{"formula": "Hf2Ti3Ga4 (10-1) surface", "sg": "P21/c", "xc": "r2SCAN", "surface energy σ [J/m²]": 2.00}
{"formula": "ordered Mg0.2Hg0.8Te", "sg": "I-4m2", "case": "Li_i center", "xc": "r²SCAN+rVV10", "remark": "may include the filling of a band", "Eb of one added Li atom [eV]": 0.73, "insertion voltage for a single Li atom [V]": 0.73}